DFT results

[r²SCAN] low-density non-crystalline InGaZnO4 (mass density 4.75 g/cm³), In atom (bonded to 5 O; 2.89 Å from the defect) at interstitial H (charge -1; as H on metal; nearest metals Zn at 1.7 Å, In at 2.1 Å, Zn at 2.9 Å, In at 2.9 Å and Ga at 3.3 Å) (remark: not checked against measurements; a learned potential made the glass; usually not the lowest form at this charge; without the cell's charged background, about 0.2 eV higher per unit of positive charge; with the core hole its sign may differ): In 1s BE shift (initial state only) vs. mean In BE of the defect-free film = 0.04 eV, In 1s binding energy shift in the initial-state approximation, relative to the same atom without the defect = 0.01 eV